Task: estimate the r²SCAN result for InRh5Y4 (space group P4/mmm).
Answer: ρλ figure of merit along the worst transport axis 24.7 ×10⁻¹⁶ Ω m²

Task: estimate the r²SCAN result for SnCuNb (space group Pnma).
Answer: ρλ figure of merit along the worst transport axis 78.3 ×10⁻¹⁶ Ω m²

Q: What does r²SCAN give for GaPt6Ba2Ge (space group R-3m)?
A: The ρλ figure of merit along the worst transport axis is 62.8 ×10⁻¹⁶ Ω m².

Task: estimate the r²SCAN result for CuTi2 (space group Cmcm).
Answer: ρλ figure of merit along the worst transport axis 28.0 ×10⁻¹⁶ Ω m²

Q: What does r²SCAN give for Co2MgYGe2 (space group P-3m1)?
A: The ρλ figure of merit along the worst transport axis is 27.8 ×10⁻¹⁶ Ω m² and the degree of transport spin polarisation is 49 %.

Task: estimate the r²SCAN result for Al3V4Sc2C3 i-MAX phase.
Answer: ρλ figure of merit along the worst transport axis 27.5 ×10⁻¹⁶ Ω m² and degree of transport spin polarisation 1 %

Q: What does r²SCAN give for PaPSe (space group I4/mmm)?
A: The ρλ figure of merit along the worst transport axis is 171 ×10⁻¹⁶ Ω m².

Task: estimate the r²SCAN result for Pd4TiZr2P4 (space group Pm).
Answer: ρλ figure of merit along the worst transport axis 228 ×10⁻¹⁶ Ω m²

Q: What does r²SCAN give for Ag2MgGe (space group P4/mmm)?
A: The ρλ figure of merit along the worst transport axis is 10.7 ×10⁻¹⁶ Ω m².

Task: estimate the r²SCAN result for Zn2CuNi3 (space group P4/mmm).
Answer: ρλ figure of merit along the worst transport axis 15.9 ×10⁻¹⁶ Ω m²

Task: estimate the r²SCAN result for AlAu4Ag (space group Cmmm).
Answer: ρλ figure of merit along the worst transport axis 12.2 ×10⁻¹⁶ Ω m²

Task: estimate the r²SCAN result for ScMgCa2Se4 (space group P2/m).
Answer: ρλ figure of merit along the worst transport axis 33.5 ×10⁻¹⁶ Ω m²

Task: estimate the r²SCAN result for Ag3Sr4Li (space group Pmm2).
Answer: ρλ figure of merit along the worst transport axis 32.7 ×10⁻¹⁶ Ω m²

Task: estimate the r²SCAN result for Zn2Ru12P7 (space group P-6).
Answer: ρλ figure of merit along the worst transport axis 197 ×10⁻¹⁶ Ω m² and degree of transport spin polarisation -49 %

Task: estimate the r²SCAN result for Al2GaCu2Ba (space group Cmcm).
Answer: ρλ figure of merit along the worst transport axis 77.2 ×10⁻¹⁶ Ω m²

Task: estimate the r²SCAN result for La3Y3MgS8 (space group R-3m).
Answer: ρλ figure of merit along the worst transport axis 24.3 ×10⁻¹⁶ Ω m²

Q: What does r²SCAN give for In4RhYb (space group Pmma)?
A: The ρλ figure of merit along the worst transport axis is 29.0 ×10⁻¹⁶ Ω m².

Q: What does r²SCAN give for AlIn2Ag (space group R3m)?
A: The ρλ figure of merit along the worst transport axis is 17.1 ×10⁻¹⁶ Ω m².

Task: estimate the r²SCAN result for RhRu3Y4 (space group Pmmm).
Answer: ρλ figure of merit along the worst transport axis 11.2 ×10⁻¹⁶ Ω m²

Q: What does r²SCAN give for Ir2Rh3W (space group Pmmn)?
A: The ρλ figure of merit along the worst transport axis is 14.8 ×10⁻¹⁶ Ω m².

Q: What does r²SCAN give for InHf2ScC (space group P4/mmm)?
A: The ρλ figure of merit along the worst transport axis is 17.4 ×10⁻¹⁶ Ω m².

Task: estimate the r²SCAN result for Sm2Ru5Ga9 (space group I4/mmm).
Answer: ρλ figure of merit along the worst transport axis 44.6 ×10⁻¹⁶ Ω m²

Q: What does r²SCAN give for Ru2TiSc (space group P4/mmm)?
A: The ρλ figure of merit along the worst transport axis is 11.8 ×10⁻¹⁶ Ω m².

Q: What does r²SCAN give for IrCo3Sc4 (space group Pmmm)?
A: The ρλ figure of merit along the worst transport axis is 32.4 ×10⁻¹⁶ Ω m².

Task: estimate the r²SCAN result for PtNb4Ta (space group P2_1/m).
Answer: ρλ figure of merit along the worst transport axis 12.1 ×10⁻¹⁶ Ω m²

Task: estimate the r²SCAN result for Zr5Ru4Pt (space group P4/mmm).
Answer: ρλ figure of merit along the worst transport axis 14.2 ×10⁻¹⁶ Ω m²

Task: estimate the r²SCAN result for IrRu4Nb4 (space group I4/mmm).
Answer: ρλ figure of merit along the worst transport axis 22.0 ×10⁻¹⁶ Ω m²

Q: What does r²SCAN give for Al3Zn4AgCa2 (space group P-4m2)?
A: The ρλ figure of merit along the worst transport axis is 14.0 ×10⁻¹⁶ Ω m².

Q: What does r²SCAN give for IrNi2Hf5 (space group I4/mcm)?
A: The ρλ figure of merit along the worst transport axis is 35.3 ×10⁻¹⁶ Ω m².

Q: What does r²SCAN give for TiPd2Sb (space group P4/mmm)?
A: The ρλ figure of merit along the worst transport axis is 20.6 ×10⁻¹⁶ Ω m².

Task: estimate the r²SCAN result for Nb3TiZr (space group Cmcm).
Answer: ρλ figure of merit along the worst transport axis 10.8 ×10⁻¹⁶ Ω m²

Task: estimate the r²SCAN result for RuNi2La4 (space group I-42d).
Answer: ρλ figure of merit along the worst transport axis 90.6 ×10⁻¹⁶ Ω m²